DFT results

## Ir(111), with a quarter layer of O in fcc hollows (2×2), reacted SiMeCl3 (split into CH3Cl2Si (on Ir and O) and Cl (on Ir)), coverage 0.98 per nm²
r2SCAN on r2SCAN+rVV10 geometries results
remark: other products may be lower
Φ (with adsorbate): 5.40 eV

## bare Ru(0001), intact adsorbed AlHMe2, coverage 0.99 per nm²
r2SCAN on r2SCAN+rVV10 geometries results
remark: at best metastable, as a reacted form is lower
Φ (with adsorbate): 4.25 eV

## clean (110) surface of molybdenum, intact adsorbed SiH4, areal coverage of 0.89 per square nanometer
r2SCAN on r2SCAN+rVV10 geometries results
remark: partly dissociated, with a bond stretched by over 18%; at best metastable, as a reacted form is lower
Φ (with adsorbate): 4.51 eV